Compound & Space group & Case & Method & Remark & Result \\
\hline
cubic diamond (carbon) & - & substitutional hafnium dopant, charge -1, spin 1/2, about D2d symmetry, nucleus: C with 4 C at 1.51 to 1.54 Å, 5.07 Å from the atom with the most spin, mean of 8 alike & HSE06 hybrid DFT & - & ¹³C isotropic hyperfine parameter a_iso 4.96 MHz; anisotropic ¹³C HFC A_aniso (A∥ = A_iso + 2A_aniso) -0.05 MHz; net unpaired spin inside the atomic Voronoi polyhedron 0.002 electrons; s-orbital spin population in the atom's PAW sphere 0.001 electrons \\
4H-silicon carbide & P63mc, no. 186 & complex of scandium substituting for silicon and magnesium substituting for silicon, 4H polytype, charge +1, spin 2, on the hexagonal site of Si and the quasi-cubic site of Si, about Cs symmetry, nucleus: C with 3 Si at 1.86 to 1.88 Å and 1 Sc at 2.16 Å, with the most spin & DD-PBE0 on HSE06 geometries & the ground state is unsure & ¹³C isotropic hyperfine parameter a_iso 13.1 MHz; anisotropic ¹³C HFC A_aniso (A∥ = A_iso + 2A_aniso) 12.9 MHz; net unpaired spin inside the atomic Voronoi polyhedron 0.539 electrons \\